Computed values

[PET-OMAD-S (machine-learned potential)] CdZn2SeTe2 (P2): E_form = -0.35 eV per atom
[DFT-HSE06] ordered Cs0.5Rb0.5HSe (Pm) (remark: doubtful: it includes the strain energy of another functional's geometry): E_form = -0.78 eV per atom
[SevenNet-l3i5 (machine-learned potential)] Pt2Pd3 (I4/mmm): E_form = -0.04 eV per atom
[SevenNet-l3i5+D3(BJ) (machine-learned potential)] CsAgO2 (C2/c): E_form = -0.65 eV per atom
[DFT-r2SCAN] YTlGeBr6 (P312): E_form = -1.50 eV per atom
[DFT-r2SCAN] Hf2CuNi (Amm2): E_form = -0.30 eV per atom
[DFT-HSE06] ordered W0.5Mo0.5Pt (P4/mmm) (remark: doubtful: it includes the strain energy of another functional's geometry): E_form = -0.24 eV per atom
[DFT-r2SCAN] ordered Li0.2K0.4Rb0.4F (C2/m): E_form = -2.84 eV per atom
[DFT-r2SCAN] NaCaAt3 (P63/mmc): E_form = -1.54 eV per atom
[PET-MAD-S 1.6+D3(BJ) (machine-learned potential)] HgZnSe2 (P-4m2): E_form = -0.54 eV per atom
[PET-OMat-S+D3(BJ) (machine-learned potential)] BeZnS2 (Pmn21): E_form = -0.99 eV per atom
[DFT-HSE06] Ca4AgZn (P4/mmm) (remark: doubtful: it includes the strain energy of another functional's geometry): E_form = -0.15 eV per atom
[DFT-HSE06] SrLa2Ag (P4mm) (remark: doubtful: it includes the strain energy of another functional's geometry): E_form = -0.05 eV per atom
[DFT-r2SCAN] Sc2ZrZn3 (P4/mmm): E_form = -0.38 eV per atom
[DFT (LDA)] MgZn2O3 (P-4m2) (remark: doubtful: it includes the strain energy of another functional's geometry): E_form = -2.13 eV per atom
[DFT-HSE06] Ti3CN2 (P-3m1) (remark: doubtful: it includes the strain energy of another functional's geometry): E_form = -1.59 eV per atom